Calculated properties

r²SCAN run on Li3NdBi2 (space group P-3m1) finished: neodymium 5d occupation number per atom = 2.0, bismuth 6s occupation number per atom = 1.7, mean energy of the filled bismuth 6s states measured from the Fermi level = -10.97 eV, bismuth 6p occupation number per atom = 4.3, mean energy of the filled bismuth 6p states measured from the Fermi level = -2.45 eV
r²SCAN+rVV10 run on Cs2Hg3Se4 (space group Ibam) finished: G = 11.2 GPa, Young's modulus E = 29.3 GPa, Poisson's coefficient ν = 0.30, density = 6.81 g/cc, B = 24.8 GPa, elastic anisotropy (universal index) = 0.28; vs expt.: density = 6.83 g/cm³ (orthorhombic, X-ray density)